Task: estimate the PBEsol on HSE06 geometries result for Be on Al's site next to Zr on Al's site in wurtzite AlN in P63mc (charge +1, spin 1/2, about C1 symmetry, nucleus: N with 4 Al at 1.89 to 1.90 Å, 2.88 Å from the atom with the most spin).
Answer: ¹⁴N Fermi contact hyperfine constant 2.60 MHz, ¹⁴N anisotropic hyperfine constant b (A∥ = a + 2b) 3.26 MHz, ¹⁴N nuclear quadrupole coupling constant 0.35 MHz and Voronoi spin population of the atom 0.061 electrons